Calculated properties

Formula	System	Method	Remark	Smallest of the three pseudocubic lattice parameters [Å]	Length of the middle pseudocubic axis [Å]	Longest cell edge in the pseudocubic setting [Å]
antipolar orthorhombic (Pbca) Hf0.5Zr0.5O2 with Te on 6.25% of the cation sites	stress-free, one quasi-random Hf15Zr15Te2O64 cell	PBEsol	not checked against measurements	5.025	5.079	5.247
tetragonal (P42/nmc) ZrO2 with Lu on 6.25% of the cation sites and compensating vacancies on 1.56% of the O sites	clamped to the polar phase's (111) plane at +2% biaxial strain, in its own lowest orientation, one quasi-random Zr30Lu2O63 cell	r2SCAN	not checked against measurements; the tetragonal cell is distorted, and is tetragonal only on average	5.136	5.142	5.261
non-polar orthorhombic (Pbcn) Hf0.5Zr0.5O2 with Ce on 6.25% of the cation sites	clamped to the polar phase's (001) plane at 0% biaxial strain, in its own lowest orientation, one quasi-random Hf15Zr15Ce2O64 cell	r2SCAN	not checked against measurements	5.078	5.286	5.644
antipolar o-HfO2 (Pbca) with C substituted at 3.12% of the cation sites	σ = 0, single SQS configuration, Hf31CO64	PBEsol	not checked against measurements	5.001	5.051	5.216
o-Hf0.5Zr0.5O2 (Pca2₁, polar)	polar-phase (001) in-plane lattice, ε∥ = -1%, this phase in its lowest-energy epitaxial orientation, single quasirandom Hf16Zr16O64 supercell	LDA	not checked against measurements	4.947	5.049	5.146
tetragonal (P42/nmc) Hf0.25Zr0.75O2 with Ge on 6.25% of the cation sites	stress-free, one quasi-random Zr23Hf7Ge2O64 cell	HSE06	not checked against measurements	5.061	5.065	5.213
tetragonal (P42/nmc) Hf0.5Zr0.5O2 with Y on 6.25% of the cation sites and compensating vacancies on 1.56% of the O sites	clamped to the polar phase's (001) plane at +1% biaxial strain, in its own lowest orientation, one quasi-random Hf15Zr15Y2O63 cell	PBEsol	not checked against measurements; the tetragonal cell is distorted, and is tetragonal only on average	5.070	5.100	5.306
antipolar o-HfO2 (Pbca) with Sn substituted at 25% of the cation sites	σ = 0, single SQS configuration, Hf24Sn8O64	r2SCAN	not checked against measurements	5.006	5.064	5.219
monoclinic (P21/c) HfO2 where Sc occupies 12.5% of the cation sites and F occupies 6.25% of the anion sites	σ = 0, single SQS configuration, Hf28Sc4O60F4	LDA	not checked against measurements	5.058	5.127	5.222
Er-doped monoclinic HfO2 (P21/c) with Er on 6.25% of cation sites and charge-compensating vacancies on 1.56% of O sites	σ = 0, single SQS configuration, Hf30Er2O63	LDA	not checked against measurements	5.082	5.146	5.239
Sr-doped polar orthorhombic HfO2 (Pca2₁) with Sr on 3.12% of cation sites and charge-compensating vacancies on 1.56% of O sites	polar-phase (001) in-plane lattice, ε∥ = +1%, this phase in its lowest-energy epitaxial orientation, single quasirandom Hf31SrO63 supercell	r2SCAN+rVV10	not checked against measurements	5.002	5.073	5.296
Gd-doped, O-deficient tetragonal Hf0.5Zr0.5O2 (P42/nmc) with Gd on 6.25% of cation sites and compensating vacancies on 1.56% of O sites	polar-phase (001) in-plane lattice, ε∥ = 0%, this phase in its lowest-energy epitaxial orientation, single quasirandom Hf15Zr15Gd2O63 supercell	r2SCAN	not checked against measurements	5.070	5.118	5.284
m-phase HfO2 with P21/c symmetry	lattice-matched to the polar phase's (111) plane under +2% biaxial strain, in its own preferred orientation by energy	LDA	not checked against measurements	4.884	5.043	5.263
m-phase ZrO2 (P21/c), uncompensated V_O site fraction 4.69%	relaxed lattice, Zr32O61 simulation cell	HSE06	not checked against measurements	5.146	5.196	5.310
aluminum- and fluorine-doped tetragonal HfO2 (space group P42/nmc) with Al on 3.12% of the cation sites and F on 1.56% of the anion sites	σ = 0, single SQS configuration, Hf31AlO63F	r2SCAN	not checked against measurements; the tetragonal cell is distorted, and is tetragonal only on average	5.061	5.082	5.215
vacancy-containing ZrO2, antipolar o-phase (Pbca), 6.25% of O lattice sites unoccupied without compensation	relaxed lattice, Zr32O60 simulation cell	PBEsol	not checked against measurements	5.025	5.026	5.249
tetragonal P42/nmc phase of ZrO2 in which lanthanum replaces 12.5% of the cations, filling consecutive cation planes normal to the polar phase's b axis one at a time, and 3.12% of the oxygen atoms are removed for charge balance	relaxed lattice, Zr28La4O62 simulation cell	r2SCAN	not checked against measurements; the tetragonal cell is distorted, and is tetragonal only on average	5.173	5.194	5.223
P21/c HfO2 with 6.25% of the cations replaced by Ce	polar-phase (111) in-plane lattice, ε∥ = +3%, this phase in its lowest-energy epitaxial orientation, single quasirandom Hf30Ce2O64 supercell	r2SCAN+rVV10	not checked against measurements	4.989	5.148	5.344
Pbcn-phase HfO2 with La and Mo substituting 6.25% and 3.12% of the cations, respectively	σ = 0, single SQS configuration, Hf29La2MoO64	r2SCAN	not checked against measurements	4.961	5.236	5.748
Er-doped monoclinic Hf0.5Zr0.5O2 (P21/c) with Er on 12.5% of cation sites and charge-compensating vacancies on 3.12% of O sites	σ = 0, single SQS configuration, Hf14Zr14Er4O62	r2SCAN+rVV10	not checked against measurements	5.155	5.216	5.308
P21/c HfO2 with 6.25% of the cations replaced by Ti	polar-phase (111) in-plane lattice, ε∥ = +1%, this phase in its lowest-energy epitaxial orientation, single quasirandom Hf30Ti2O64 supercell	r2SCAN+rVV10	not checked against measurements; the monoclinic phase is strongly distorted	5.040	5.156	5.406
tetragonal (P42/nmc) HfO2 with V on 6.25% of the cation sites and N on 3.12% of the anion sites	stress-free, one quasi-random Hf30V2O62N2 cell	r2SCAN+rVV10	not checked against measurements	5.044	5.045	5.190
non-polar orthorhombic (Pbcn) Hf0.5Zr0.5O2 with Nb on 12.5% of the cation sites and N on 6.25% of the anion sites	stress-free, one quasi-random Hf14Zr14Nb4O60N4 cell	r2SCAN	not checked against measurements	4.928	5.206	5.734
non-polar orthorhombic (Pbcn) HfO2 with Bi on 12.5% of the cation sites and compensating vacancies on 3.12% of the O sites	stress-free, one quasi-random Hf28Bi4O62 cell	r2SCAN+rVV10	not checked against measurements	4.964	5.229	5.698